Calculated properties

1. CeOBr2 (space group P6_3/mmc): strained cells' levels (r2SCAN, without spin-orbit coupling) electron deformation potential 2.0 eV